{"compound": "NH2/NH-terminated β-Si3N4(10-10) (4.5 NH2/nm², 4.5 NH/nm²)", "system": "etch step (*N)3SiF + HF(g) → (*N)2SiF2 + *NH (HF breaking the Si-N back bond), 1.32 nm² surface cell", "method": "transition-state theory on HSE06-D3(BJ)//r2SCAN+rVV10", "remark": "r2SCAN+rVV10 missed its lab check on barriers; a higher saddle may lie on the way", "base-10 logarithm of the reaction rate in s⁻¹ per unoccupied site, starting from the gaseous reactant at 1 Torr and 250 °C": -7.8, "base-10 logarithm of the reaction rate in s⁻¹ per unoccupied site, starting from the gaseous reactant at 1 Torr and 600 °C": -3.7, "log base 10 of the per-second reaction rate constant of the adsorbed species at 25 °C": -20.5, "log base 10 of the per-second reaction rate constant of the adsorbed species at 250 °C": -6.3, "log base 10 of the per-second reaction rate constant of the adsorbed species at 600 °C": 1.2}